First-principles data

- Al2O3/Si(001), O atom (bonded to 1 Si at 1.58 Å and 1 Al at 1.77 Å with an angle of 148°; 3.0 Å from the defect's centre; 0.2 Å into the amorphous Al2O3 from the interface) at a Si dangling bond (backed by two Si and one O) with P in place of the Si (charge -2; 0.5 Å into the Si from the interface) in a stack: r2SCAN ΔSCF on HSE06 geometries (remark: atoms' shifts narrowly missed their lab check; one small model of the interface; includes a wider rearrangement of the stack; the defect has rebonded away from its first site) O 1s core-level shift relative to the same atom in the defect-free structure -1.99 eV
- HfO2/SiO2 on Si(001), O atom (bonded to 1 Si at 1.72 Å and 2 Hf at 2.03 to 2.17 Å; 1.9 Å from the defect's centre; 0.3 Å into the amorphous SiO2 from the SiO2/HfO2 interface nearest the channel's upper face) at an O vacancy (charge +2; 0.5 Å into the amorphous SiO2 from the SiO2/HfO2 interface nearest the channel's upper face) in a stack: r2SCAN ΔSCF on HSE06 geometries (remark: atoms' shifts narrowly missed their lab check; one small model of the interface; includes a wider rearrangement of the stack; the defect has rebonded away from its first site; a final state kept from drawing electrons into an empty level) E_B(O 1s) − mean E_B(O 1s, interior of defect-free a-SiO2 on the upper channel face) 0.93 eV
- HfZrO4 in Pc, W_Hf-Si_Hf complex, polar orthorhombic phase, Hf and Zr in alternate (001) planes, charge +2, atom: O with 1 W at 1.85 Å, 2 Zr at 2.10 to 2.20 Å and 1 O at 2.39 Å, 1.9 Å from the defect: HSE06 ΔSCF on r2SCAN geometries (remark: such values missed their lab check) oxygen 1s core-electron binding energy minus its value at the same site in the defect-free lattice 0.60 eV, O 1s core-level binding energy shift relative to the average over O sites in the perfect crystal 0.85 eV
- HfO2/SiO2 on Si0.75Ge0.25(001) strained to Si, O atom (bonded to 2 Si at 1.61 to 1.62 Å with an angle of 142°; 4.8 Å from the defect's centre; 1.1 Å into the amorphous SiO2 from the Si0.75Ge0.25/SiO2 interface at the channel's upper face) at a Si vacancy with added 3 H (charge +1; 2.9 Å into the Si0.75Ge0.25 from the Si0.75Ge0.25/SiO2 interface at the channel's upper face) in a stack: r2SCAN ΔSCF on HSE06 geometries (remark: atoms' shifts narrowly missed their lab check; one small model of the interface; the alloy is an ordered stand-in) O 1s core-level shift relative to the same atom in the defect-free structure 0.05 eV
- non-crystalline HfO2 layer over a non-crystalline Al2O3 underlayer, O atom (bonded to 3 Hf at 2.08 to 2.27 Å; 2.4 Å from the defect's centre; 4.4 Å into the amorphous HfO2 from the interface) at an O vacancy (charge +2; 5.1 Å into the amorphous HfO2 from the interface) in a stack: r2SCAN ΔSCF on HSE06 geometries (remark: atoms' shifts narrowly missed their lab check; one small model of the interface; includes a wider rearrangement of the stack) ΔE_B(O 1s) referenced to the average line position inside the a-HfO2 layer without the defect 0.34 eV
- monoclinic HfO2, Br_O center, charge -1, on the O site with 3 Hf at 2.04 to 2.14 Å, atom: O with 3 Hf at 2.01 to 2.20 Å and 1 Br at 2.60 Å, 2.6 Å from the defect: PBEsol ΔSCF on r2SCAN geometries (remark: such values missed their lab check) oxygen 1s core-electron binding energy minus its value at the same site in the defect-free lattice -0.50 eV, O 1s core-level binding energy shift relative to the average over O sites in the perfect crystal -0.74 eV
- o-Hf0.5Zr0.5O2(100) on a-SiO2, O atom (bonded to 1 Si at 1.65 Å, 1 Hf at 2.08 Å and 1 Zr at 2.31 Å; 3.2 Å from the defect's centre; 0.9 Å into the orthorhombic Hf0.5Zr0.5O2 from the interface) at an O vacancy (charge +2; 1.9 Å into the amorphous SiO2 from the interface) in a stack: PBEsol ΔSCF on HSE06 geometries (remark: atoms' shifts narrowly missed their lab check; one small model of the interface; the alloy is an ordered stand-in; includes a wider rearrangement of the stack; atoms move off their sites; the defect has rebonded away from its first site) O 1s binding-energy shift relative to the defect-free orthorhombic Hf0.5Zr0.5O2 mean line 1.38 eV, initial-state part of the O 1s shift relative to the mean line inside the orthorhombic Hf0.5Zr0.5O2 without the defect 0.77 eV, O 1s core-level shift due to final-state effects, taking as reference the mean line inside the defect-free orthorhombic Hf0.5Zr0.5O2 film 0.61 eV
- amorphous Ga-Zn oxide (Ga:Zn = 2:1), O atom (of those within 4 Å) whose 1s level changes most at an O vacancy holding one H (charge +1): LAK ΔSCF on r2SCAN geometries (remark: not checked against measurements; a learned potential made the glass; without the cell's charged background, about 0.2 eV higher per unit of positive charge; some sites include a lasting rearrangement of the glass) O 1s XPS binding energy shift from the oxygen average of the defect-free film, mean of the 4 sites coordinated to 1 Ga and 2 Zn -0.23 eV
- stack of ZrO2 (monoclinic, (010) orientation) between TiN(001) electrodes with its oxygen content raised by 5.5 atoms/nm², O atom (bonded to 1 Ti at 1.92 Å and 2 Zr at 2.02 to 2.27 Å; 2.8 Å from the defect's centre; 2.1 Å into the monoclinic ZrO2(010) from the electrode's outer plane) at C on N's site (in the electrode's outer plane) in a stack: PBEsol ΔSCF on r2SCAN geometries (remark: atoms' shifts narrowly missed their lab check; one small model of the interface; the shift's zero is unsure by a few tenths of an eV) ΔBE(O 1s) vs. the defect-free m-ZrO2(010) mean at 3–5.5 Å from the metal -0.55 eV, O 1s core-level shift in the initial-state approximation, referenced to the average over sites 3–5.5 Å from the metal in defect-free m-ZrO2(010) -0.18 eV, O 1s core-level shift due to final-state effects, taking as reference the mean line 3 to 5.5 Å from the metal in the defect-free monoclinic ZrO2(010) film -0.37 eV
- clean α-Al2O3(0001) slab, O atom (bonded to C, and to Al of the surface; O-C 1.24 Å, O-surface Al 1.95 Å) of intact adsorbed dicobalt hexacarbonyl tert-butylacetylene, 0.73 nm⁻² coverage: HSE06 ΔSCF on r2SCAN+rVV10 geometries (remark: not checked against measurements; a bond of the surface opens; less sure, as electrons probably drifted into a level that the hole pulls down) core-level O 1s binding-energy shift (relative to O bonded to C in gaseous CCTBA) -1.78 eV
- amorphous In-Zn oxide (In:Zn = 1:1), O atom (neighbours In at 2.06 Å (which has 5 O), In at 2.08 Å (5 O), In at 2.17 Å (4 O); 2.54 Å from the defect) at interstitial H (charge -1; as H on metal; nearest metals In at 1.9 Å, Zn at 2.0 Å, In at 2.2 Å, In at 3.0 Å and In at 3.4 Å): r2SCAN ΔSCF (remark: not checked against measurements; a learned potential made the glass; usually not the lowest form at this charge; includes a lasting rearrangement of the glass; without the cell's charged background, about 0.2 eV higher per unit of positive charge) core-electron binding energy shift ΔCEBE of O 1s from the O mean in the defect-free film -0.35 eV
- amorphous In-Ga oxide (In:Ga = 1:1), O atom (neighbours Ga at 1.82 Å (which has 4 O), Ga at 1.86 Å (5 O), In at 2.09 Å (5 O)), defect-free, quenched sample 6: LAK ΔSCF on r2SCAN geometries (remark: not checked against measurements; a learned potential made the glass) core-electron binding energy shift ΔCEBE of O 1s from the O mean in the defect-free film 0.45 eV
- non-crystalline Al2O3 layer over a non-crystalline InGaZn4O7 underlayer, O atom (bonded to 3 Al at 1.88 to 1.95 Å and 1 Zn at 2.22 Å; 5.1 Å from the defect's centre; 0.6 Å into the amorphous Al2O3 from the interface) at an O vacancy (charge 0; 1.0 Å into the amorphous InGaZn4O7 from the interface) in a stack: PBEsol ΔSCF on HSE06 geometries (remark: atoms' shifts narrowly missed their lab check; one small model of the interface; includes a wider rearrangement of the stack; atoms move off their sites) O 1s core-level shift relative to the same atom in the defect-free structure 1.22 eV, ΔE_B^initial(O 1s) vs. the same atom without the defect 1.42 eV, contribution of final-state screening to the oxygen 1s XPS shift compared with the same atom without the defect -0.20 eV
- amorphous In-Zn oxide (In:Zn = 2:1), O atom (neighbours In at 2.07 Å (which has 5 O), In at 2.10 Å (5 O), In at 2.13 Å (5 O); 2.63 Å from the defect) at an O vacancy (charge 0; the missing O was bonded to 3 In and 1 Zn; nearest metals In at 1.6 Å, In at 2.1 Å, In at 2.4 Å, Zn at 2.7 Å and In at 3.7 Å): r2SCAN ΔSCF (remark: not checked against measurements; a learned potential made the glass; it may ionize in a larger cell) core-electron binding energy shift ΔCEBE of O 1s from the O mean in the defect-free film -0.18 eV
- amorphous In-Ga-Zn oxide (In:Ga:Zn = 3:2:1), O atom (neighbours Ga at 1.88 Å (which has 4 O), Ga at 1.88 Å (4 O), Ga at 2.05 Å (5 O)), defect-free, quenched sample 3: r2SCAN ΔSCF (remark: not checked against measurements; a learned potential made the glass) core-electron binding energy shift ΔCEBE of O 1s from the O mean in the defect-free film 0.40 eV
- SiO2 on Si0.75Ge0.25(110) strained to Si, O atom (bonded to 1 H at 0.97 Å and 2 Si at 1.74 to 1.87 Å; bonded to the added H; 1.0 Å into the amorphous SiO2 from the interface) at interstitial H (charge +1; 1.2 Å into the amorphous SiO2 from the interface) in a stack: r2SCAN ΔSCF on HSE06 geometries (remark: atoms' shifts narrowly missed their lab check; one small model of the interface) ΔE_B(O 1s) referenced to the average line position inside the a-SiO2 layer without the defect 2.26 eV